DFT results

BTe (P-3m1) / r2SCAN+D3(BJ) / volume 21.0 Å³/atom